DFT results

Compound & Space group & Functional & Result \\
\hline
V$_6$Mo$_3$Al$_2$Zn & Immm, #71 & PBEsol & DOS within ~0.4 eV of E$_F$ 1.031 states/eV per atom; Hill-averaged shear modulus G$_H$ 47.81 GPa; VRH Young's modulus 132.7 GPa; Γ-point frequency of the computational cell's topmost phonon branch 369.3 cm^-1; mixing energy relative to V$_2$MoAl and V$_2$MoZn in the Fm$\bar{3}$m structure -1.017 meV/atom; ν$_{VRH}$ 0.388 \\
KGeP & R3m, #160 & PBEsol & elastic modulus C$_{13}$ 15.68 GPa; elastic modulus C$_{33}$ 72.07 GPa; elastic modulus C$_{44}$ 21.84 GPa; ν$_{VRH}$ 0.221; longitudinal acoustic velocity (polycrystalline average) 4.853 km s⁻¹; transverse elastic wave velocity in the polycrystal 2.903 km s⁻¹ \\